Within RPBE, interstitial H at the coincidence interface of Al₃Sc(111) with N-terminated wurtzite AlN(0001̄) (Γ = 1/1.16 atoms/nm², 4:13 interface supercell, twisted by 13.9°, AlN lattice strained 3.2% and 3.2%) (remark: the same calculation in r2SCAN missed its lab check; an idealized interface, with no sites tried inside the AlN; on the faces it's nearly two separate defects; the conductor would break within itself first; the fracture surfaces are metastable; includes a transfer of charge that parted faces wouldn't have) is found to have a change in ideal work of separation per segregant atom, Rice-Wang thermodynamic model, segregant on the AlN fracture surface (negative if embrittling) of -2.12 eV.
Mn_Si substitutional defect at the coincidence-site interface of tetragonal-phase MoSi₂(110) and Ta-terminated WC-structured TaN(0001) (Γ = 1/0.71 atoms/nm², 4:9 interface supercell, twisted by 0.1°, TaN lattice strained 2.8% and 2.5%) was studied in r²SCAN (remark: this method missed its lab check; an idealized interface, with no sites tried inside the TaN; the host has moments that may be an artifact; the conductor would break within itself first), where its change in ideal work of separation per segregant atom, Rice-Wang thermodynamic model, segregant on the TaN fracture surface (negative if embrittling) equals 0.65 eV and its W_sep(segregated) − W_sep(clean) per unit area, solute on the TaN fracture surface equals 0.15 J/m^2.
Bi at the Σ3 (111)[11̄0] symmetric tilt grain boundary of bcc Mo (solute coverage of one atom per 0.69 nm²) was studied in r²SCAN (remark: only its sign was checked against measurements), where its Rice-Wang change in work of separation per solute atom, solute at its most stable site on either fracture surface (negative if embrittling) equals -2.80 eV and its segregation-induced change in ideal work of fracture per unit area, solute at its most stable site on either fracture surface equals -0.65 J/m^2.
Within PBEsol, Mo at the Σ3 (112)[1-10] symmetric tilt grain boundary in bcc W (one solute atom per 0.74 nm²) (remark: only its sign in r2SCAN was checked against measurements) is found to have a Rice-Wang change in work of separation per solute atom, solute at its most stable site on either fracture surface (negative if embrittling) of -0.26 eV.
Within r²SCAN, Al substitution for Si at the (101) TB of C54 TiSi₂ (areal solute density 1/0.80 nm⁻², indices referred to a cell with a < b < c) (remark: not checked against measurements; the host has moments that may be an artifact) is found to have a Rice-Wang change in work of separation per solute atom, solute at its most stable site on either fracture surface (negative if embrittling) of -0.19 eV, a segregation-induced change in ideal work of fracture per unit area, solute at its most stable site on either fracture surface of -0.04 J/m^2 and an E_seg^FS (substitutional in bulk TiSi₂ → lowest-energy site on either fracture surface, negative = bound) of -0.47 eV.
Within RPBE, Ni impurity at the Σ9 (114)[11̄0] symmetric tilt grain boundary in face-centered cubic Rh (solute coverage of one atom per 1.23 nm²) (remark: only its sign in r2SCAN was checked against measurements; the fracture surfaces are metastable) is found to have a Rice-Wang change in work of separation per solute atom, solute at its most stable site on either fracture surface (negative if embrittling) of -0.05 eV.
Within RPBE, NiAl(110)/SiO₂(0001) coincidence interface (α-quartz, O-terminated), Mg on Ni site (Γ = 1/1.74 atoms/nm², 15:8 interface supercell, twisted by 30°, SiO₂ lattice strained 2.9% and 0.8%) (remark: the same calculation in r2SCAN missed its lab check; an idealized interface, with no sites tried inside the SiO2; the partner has distorted; the conductor would break within itself first; the fracture surfaces are metastable; the bare oxygen-rich face may have a lower form) is found to have a change in ideal work of separation per segregant atom, Rice-Wang thermodynamic model, segregant on the NiAl fracture surface (negative if embrittling) of 0.09 eV.
Within RPBE, interstitial boron at the Σ3 symmetric tilt grain boundary with (112) boundary plane and [11̄0] tilt axis in fluorite CoSi₂ (solute coverage of one atom per 1.04 nm²) (remark: not checked against measurements; it's nearly two separate defects in one place; the fracture surfaces are metastable) is found to have a Rice-Wang embrittlement energy per solute atom, signed negative for embrittlers and positive for cohesion enhancers, solute not redistributed after cleavage of 0.28 eV.
MoSi₂ (C11b), (114)[11̄0] symmetric tilt GB, W on Si site (solute coverage of one atom per 0.81 nm²) was studied in r²SCAN (remark: not checked against measurements; the fracture surfaces are metastable; the host has moments that may be an artifact), where its Rice-Wang embrittlement energy per solute atom, signed negative for embrittlers and positive for cohesion enhancers, solute not redistributed after cleavage equals 1.41 eV, its solute-induced change in work of separation, without solute migration to a more stable surface site equals 0.28 J/m^2 and its ΔE_seg,surf vs substitutional site in bulk MoSi₂, as-cleaved solute position, negative if bound equals -1.45 eV.
Sb_Si at the coincidence interface of tetragonal MoSi₂(110) with TiN(001) (Γ = 1/1.06 atoms/nm², 6:12 interface supercell, twisted by 1.7°, TiN lattice strained 2.7% and -3.8%) was studied in RPBE (remark: the same calculation in r2SCAN missed its lab check; an idealized interface, with no sites tried inside the TiN), where its change in ideal work of separation per segregant atom, Rice-Wang thermodynamic model, segregant on the TiN fracture surface (negative if embrittling) equals 0.26 eV.
Within PBEsol, Mg at the Σ11 (332)[1-10] symmetric tilt grain boundary in fcc Al (one solute atom per 1.12 nm²) (remark: only its sign in r2SCAN was checked against measurements) is found to have a Rice-Wang change in work of separation per solute atom, solute at its most stable site on either fracture surface (negative if embrittling) of -0.26 eV.
Cu_Mo substitution at the coincidence-site-lattice interface between tetragonal MoSi₂(110) and bcc Ta(110) (interfacial solute density of one atom per 1.06 nm², 3:7 surface cells in coincidence at 24.7°, tantalum layer strained by 1.4% and -3.1%) was studied in PBEsol (remark: the same calculation in r2SCAN missed its lab check; an idealized interface, with no sites tried inside the Ta; the conductor would break within itself first), where its Rice-Wang change in cleavage work per impurity atom (negative when embrittling), impurity left on the Ta side of the cleaved interface equals -0.05 eV.
Within RPBE, Ni at the Σ13 (431)[-111] symmetric tilt grain boundary in fcc Cu (one solute atom per 0.98 nm²) (remark: only its sign in r2SCAN was checked against measurements) is found to have a Rice-Wang change in work of separation per solute atom, solute at its most stable site on either fracture surface (negative if embrittling) of -0.01 eV.
Within PBEsol, the coherent Ir(111)/Ru(0001) interface doped with Ti (interfacial solute density of one atom per 0.77 nm², 1:1 surface cells in coincidence at 0°, ruthenium layer strained by 0.5% and 0.5%) (remark: the same calculation in r2SCAN missed its lab check; an idealized interface, with no sites tried inside the Ru; the conductor would break within itself first) is found to have a Rice-Wang change in cleavage work per impurity atom (negative when embrittling), impurity left on the Ir side of the cleaved interface of -0.55 eV.
Ru at the coincidence interface of W(001) with TiN(001) (one solute atom per 0.80 nm², matched at 8:9 surface cells, rotated by 45°, TiN strained by -0.2% and -0.2%) was studied in r²SCAN (remark: this method missed its lab check; an idealized interface, with no sites tried inside the TiN), where its Rice-Wang change in cleavage work per impurity atom (negative when embrittling), impurity left on the W side of the cleaved interface equals -0.12 eV and its segregation-induced change in ideal work of fracture per unit area, solute ending up on the W fracture surface equals -0.02 J/m^2.
Ge segregant at the Σ11 (113)[11̄0] STGB in fcc Ir (solute coverage of one atom per 0.86 nm²) was studied in RPBE (remark: only its sign in r2SCAN was checked against measurements), where its Rice-Wang change in work of separation per solute atom, solute at its most stable site on either fracture surface (negative if embrittling) equals -1.96 eV.
Mg at the (11-23)[1-100] symmetric tilt grain boundary in hcp Ru (one solute atom per 0.83 nm²) was studied in r²SCAN (remark: only its sign was checked against measurements; the host has moments that may be an artifact), where its Rice-Wang change in work of separation per solute atom, solute at its most stable site on either fracture surface (negative if embrittling) equals -1.14 eV and its segregation-induced change in ideal work of fracture per unit area, solute at its most stable site on either fracture surface equals -0.22 J/m^2.
zinc at the coincidence-lattice interface between Mo(110) and the Si-terminated (111) face of cubic 3C-SiC (Γ = 1/0.84 atoms/nm², 6:5 interface supercell, twisted by 19.5°, SiC lattice strained 2.3% and 0.2%) was studied in r²SCAN (remark: this method missed its lab check; an idealized interface, with no sites tried inside the SiC), where its Rice-Wang change in cleavage work per impurity atom (negative when embrittling), impurity left on the Mo side of the cleaved interface equals -1.22 eV and its segregation-induced change in ideal work of fracture per unit area, solute ending up on the Mo fracture surface equals -0.23 J/m^2.
Within r²SCAN, Mo at the metal/ceramic-type coincidence boundary joining Ir(111) to the Si-terminated (111) face of 3C-SiC (Γ = 1/0.77 atoms/nm², 4:3 interface supercell, twisted by 30°, SiC lattice strained 1.9% and 1.9%) (remark: this method missed its lab check; an idealized interface, with no sites tried inside the SiC; the conductor would break within itself first; includes a transfer of charge that parted faces wouldn't have) is found to have a change in ideal work of separation per segregant atom, Rice-Wang thermodynamic model, segregant on the SiC fracture surface (negative if embrittling) of 2.66 eV and a W_sep(segregated) − W_sep(clean) per unit area, solute on the SiC fracture surface of 0.55 J/m^2.
Within r²SCAN, Ni solute at the CSL-matched Cu(111)‖Ti(0001) interface (interfacial solute density of one atom per 0.66 nm², 4:3 surface cells in coincidence at 30°, titanium layer strained by -0.6% and -0.6%) (remark: this method missed its lab check; an idealized interface, with no sites tried inside the Ti; the conductor would break within itself first) is found to have a Rice-Wang change in cleavage work per impurity atom (negative when embrittling), impurity left on the Cu side of the cleaved interface of 0.34 eV and a segregation-induced change in ideal work of fracture per unit area, solute ending up on the Cu fracture surface of 0.08 J/m^2.
Within RPBE, F_i at the CoSi₂(111)/3C-SiC(111) CSL interface (both surfaces Si-terminated) (Γ = 1/1.10 atoms/nm², 9:13 interface supercell, twisted by 13.9°, SiC lattice strained 1.5% and 1.5%) (remark: the same calculation in r2SCAN missed its lab check; an idealized interface, with no sites tried inside the SiC) is found to have a change in ideal work of separation per segregant atom, Rice-Wang thermodynamic model, segregant on the CoSi₂ fracture surface (negative if embrittling) of -1.24 eV.
Within r²SCAN, Sb substituting for Si at the metastable form of the coincidence interface of Si-terminated NiSi2(111) with N-terminated TiN(111) (Γ = 1/0.88 atoms/nm², 7:12 interface supercell, twisted by 10.9°, TiN lattice strained -2.8% and -2.8%) (remark: this method missed its lab check; an idealized interface, with no sites tried inside the TiN; the clean interface may be only metastable; the fracture surfaces are metastable; the conductor would break within itself first) is found to have a change in ideal work of separation per segregant atom, Rice-Wang thermodynamic model, segregant on the NiSi₂ fracture surface (negative if embrittling) of -2.01 eV and a W_sep(segregated) − W_sep(clean) per unit area, solute on the NiSi₂ fracture surface of -0.37 J/m^2.
Within PBEsol, Ni substituting for Si at the coincidence interface of tetragonal WSi2(110) with Ti-terminated TiN(111) (one solute atom per 0.71 nm², matched at 4:9 surface cells, rotated by 0.2°, TiN strained by 1.2% and 0.4%) (remark: the same calculation in r2SCAN missed its lab check; an idealized interface, with no sites tried inside the TiN; the conductor would break within itself first) is found to have a change in ideal work of separation per segregant atom, Rice-Wang thermodynamic model, segregant on the WSi₂ fracture surface (negative if embrittling) of -0.66 eV.
substitutional Ti at the Cu site of the coincident-site heterointerface between Al-terminated θ-phase CuAl₂(001) and a two-layer graphene stack (one solute per 1.08 nm² of interface, 3:20 surface-cell match, rotation angle 15°, graphene under 3.5% and -0.4% in-plane strain) was studied in rev-vdW-DF2 (remark: the same calculation in r2SCAN missed its lab check; an idealized interface, with no sites tried inside the graphene; may depend strongly on the coverage), where its change in ideal work of separation per segregant atom, Rice-Wang thermodynamic model, segregant on the CuAl₂ fracture surface (negative if embrittling) equals -0.10 eV.